Simulation summary

At the r2SCAN+SOC level, ZnRuNbHf (space group I4/mmm) shows a density of states N(E) averaged over approximately EF ± 0.2 eV of 0.688 states/eV per atom.
According to SevenNet-l3i5 (machine-learned potential), Mo2LaSi2N (space group I4/mmm) (remark: doubtful: the cell is unstable against strain in DFT) has an elastic stiffness c44 of 62.20 GPa and a VRH Poisson's ratio of 0.398.
At the DFT-LDA level, AlPtRuTi (space group F-43m) shows an E_f of -0.9 eV/atom.
At the rVV10 level, WNbSSe3 (space group P3m1) (-1.6% biaxial strain parallel to (0001)) (remark: without LO-TO splitting) shows a highest optical phonon frequency at Γ of 374 cm^-1.
According to BEEF-vdW, Cd2Zn2SeS3 (space group C2) has an E_f of -0.7 eV/atom.
At the RPA@r2SCAN level, TiIrZnAl (space group F-43m) shows an E_f of -0.7 eV/atom.
According to r2SCAN meta-GGA, KLi5Bi2 (space group P3m1) has a mean atomic volume of 26 Å³ per atom.
According to PET-MAD-S 1.6 (machine-learned potential), CuPtPS2 (space group Cmc21) has an E_f of -0.6 eV/atom.
According to r2SCAN meta-GGA, TiYB4 (space group Pmmm) (superlattice, 1/1 stacking) has an E_f of -0.8 eV/atom.
At the HSE06 hybrid DFT level, ZnHgBe2Se4 (space group Cm) (shear strain of +1.8% between the [100] and [010] directions) shows a computed minimum direct band gap of 2.056 eV.
At the PET-OMat-S (machine-learned potential) level, ZnPb5S5Te (space group Cm) shows a lowest ω_opt(Γ) (< 0 if imaginary) of 29.95 cm^-1.
According to r2SCAN meta-GGA, AgTi3Mg2 (space group P4/mmm) (remark: doubtful) has a computed energy band gap of 0.0 eV.
According to SevenNet-l3i5 (machine-learned potential), BiMoBaO6 (space group P312) has an elastic stiffness c44 of 23.29 GPa, a VRH Poisson's ratio of 0.342, an isotropic aggregate VP of 4.152 km s⁻¹, an aggregate shear-wave velocity VS of 2.034 km s⁻¹ and a Debye temperature ΘD from the average sound velocity of 261.5 K.
At the WC level, Cd4MgTe5 (space group I-4m2) shows an electron effective mass m* of 0.08 mₑ.
At the PET-MAD-S 1.6 (machine-learned potential) level, MgBa2Sb2 (space group Cmc21) shows a bulk modulus of 30 GPa.
According to EAM (force field), Fe7Ni (space group Im-3m) has a mean atomic volume of 12 Å³ per atom.
According to HSE06 hybrid DFT, BaNiSn3 (space group I4mm) has a mean atomic volume of 25 Å³ per atom.
At the r2SCAN+D3(BJ) level, PdTeI2 (space group P21/m) shows an average distance d_avg from I to the 2 nearest atoms of 2.978 Å.
At the DFT-LDA level, Mo5Al (space group P2/m) shows a density of states N(E) averaged over approximately EF ± 0.4 eV of 0.865 states/eV per atom.
According to DFT (PBEsol), Na6Al2AsP3 (space group Cm) has an arithmetic mean of the Voigt and Reuss shear moduli of 15.23 GPa, a Young's modulus (Voigt–Reuss–Hill average) of 38.40 GPa, a Γ-point frequency of the computational cell's topmost phonon branch of 398.9 cm^-1, a formation energy referenced to the Ibam phases of Na3AlAs2 and Na3AlP2 of 0.816 meV/atom, a VRH Poisson's ratio of 0.260 and an isotropic aggregate VP of 4.623 km s⁻¹.
At the rVV10 level, PbLu2I2 (space group R-3m) (-2.25% biaxial strain parallel to (0001)) shows a lowest ω_opt(Γ) (< 0 if imaginary) of 53.95 cm^-1.
According to r2SCAN meta-GGA, Sn3Si6C (space group Imm2) (at 2 GPa) (remark: without LO-TO splitting) has a highest optical phonon frequency at Γ of 505 cm^-1.
According to MN15-L, Ca3BaO4 (space group Pm-3m) has a computed energy band gap of 2.8 eV.
At the PET-OMat-S (machine-learned potential) level, ZnFe6Ge (space group P4/mmm) shows a bulk modulus of 138 GPa.
According to Hartree-Fock, Ba3Mg2Cu2Bi4 (space group P-3m1) has a mean atomic volume of 36 Å³ per atom.
At the r2SCAN meta-GGA level, TiVSiC3 (space group P3m1) (at 3 GPa) shows a lowest ω_opt(Γ) (< 0 if imaginary) of 105.2 cm^-1.
According to SOGGA, Zn3CdS3Se (space group R3m) has an E_f of -0.7 eV/atom.
At the TPSS level, MnScGe (space group P-62m) shows a magnetization M of 1.0 μ_B/atom.
At the DFT-LDA level, SnInAlSrO6 (space group R3) shows an electron effective mass m* of 0.35 mₑ.
At the r2SCAN meta-GGA level, ScZrLa2Ge2 (space group Immm) shows a mean atomic volume of 26 Å³ per atom.
At the rev-vdW-DF2 level, Co4Fe3Ge (space group P4/mmm) (at 4 GPa) shows a density of states N(E) averaged over approximately EF ± 0.2 eV of 0.852 states/eV per atom, a spin polarization around the Fermi energy of -56.78 % and a maximum local spin moment of 2.758 μB.
At the r2SCAN meta-GGA level, Ni3CoSi8 (space group Pm-3m) (uniaxially strained by -2.25% along [110], zero transverse strain) shows an average nearest-neighbor distance ⟨dNN⟩ of 2.286 Å, a shortest Si–X distance (X in the first shell) of 2.275 Å and a maximum distance from Si to its first-shell neighbors of 2.314 Å.